Calculated properties

Nb₂B₃ (Cmcm) / r2SCAN+SOC / D(E) averaged from about 0.4 eV below to about 0.4 eV above E_F 0.275 states/eV per atom
NbSe₂ (P6₃/mmc), Ca-on-Nb substitution (site 2 of 2), substituted fraction x = 1/12 / hybrid DFT (HSE06) / D(E) averaged from about 0.4 eV below to about 0.4 eV above E_F 0.459 states/eV per atom
VMo3Ge5Si3 (Pm), Al substituting for Ge (site 1 of 5), 1 in 10 / DFT (PBEsol) / D(E) averaged from about 0.4 eV below to about 0.4 eV above E_F 0.365 states/eV per atom
ZrTiSi₄ (Pmma) / DFT (r2SCAN) / D(E) averaged from about 0.4 eV below to about 0.4 eV above E_F 0.270 states/eV per atom
TaIrRh (P6₃/mmc), neutral Rh vacancy, calculated in a cell of 36 atoms / DFT (r2SCAN) / D(E) averaged from about 0.4 eV below to about 0.4 eV above E_F 0.558 states/eV per atom
InSb₂Te₄, isolated sheet / WC / D(E) averaged from about 0.4 eV below to about 0.4 eV above E_F 0.380 states/eV per atom
L12 FePd3 (Pm-3m), Na substituting for Pd, 1 in 24 / hybrid DFT (HSE06) / D(E) averaged from about 0.4 eV below to about 0.4 eV above E_F 0.361 states/eV per atom / DOS spin polarization near E_F -25.19 % / total magnetization of the cell 35.91 Bohr magnetons / maximum site-projected spin moment 3.858 Bohr magnetons
Ru₅Rh₃Co₄ (P3m1), Cu-on-Co substitution (next to 6 Co, 3 Rh and 3 Ru), x_Cu = 25% / DFT (r2SCAN) / D(E) averaged from about 0.4 eV below to about 0.4 eV above E_F 0.971 states/eV per atom / DOS spin polarization near E_F -13.69 % / total magnetization of the cell 5.878 Bohr magnetons / maximum site-projected spin moment 2.059 Bohr magnetons
Sr₂YRh₄Sb₃ (P4̄m2) / DFT (PBEsol) (remark: doubtful: the average over energy may be far from the value at the Fermi level itself, and can even change the other way) / D(E) averaged from about 0.4 eV below to about 0.4 eV above E_F 0.645 states/eV per atom
NbCo5 (C2/c), Ru substituting for Co (next to 10 Co and 2 Nb), 1 in 30 / DFT (PBEsol) / D(E) averaged from about 0.4 eV below to about 0.4 eV above E_F 1.255 states/eV per atom / DOS spin polarization near E_F -31.36 % / total magnetization of the cell 29.19 Bohr magnetons / maximum site-projected spin moment 1.171 Bohr magnetons
Ni₄Co₂AuIn₃ (Pm) / hybrid DFT (HSE06) / D(E) averaged from about 0.4 eV below to about 0.4 eV above E_F 0.343 states/eV per atom / DOS spin polarization near E_F -15.09 % / maximum site-projected spin moment 2.238 Bohr magnetons
L10 NbIr, Cd-on-Nb substitution, substituted fraction x = 1/16 / DFT-LDA / D(E) averaged from about 0.4 eV below to about 0.4 eV above E_F 0.816 states/eV per atom
ScZrRuIr (F-43m), Hf substituting for Sc, 1 in 8 / DFT (PBEsol) / D(E) averaged from about 0.4 eV below to about 0.4 eV above E_F 0.419 states/eV per atom
SnGeIn₄Se₈ (R3m) / DFT (r2SCAN) / D(E) averaged from about 0.4 eV below to about 0.4 eV above E_F 0.228 states/eV per atom
YAg₉Bi₂ (P1̄) / hybrid DFT (HSE06) / D(E) averaged from about 0.4 eV below to about 0.4 eV above E_F 0.375 states/eV per atom
YAu2Si2 (I4/mmm), In substituting for Si, 1 in 10 / DFT-LDA / D(E) averaged from about 0.4 eV below to about 0.4 eV above E_F 0.266 states/eV per atom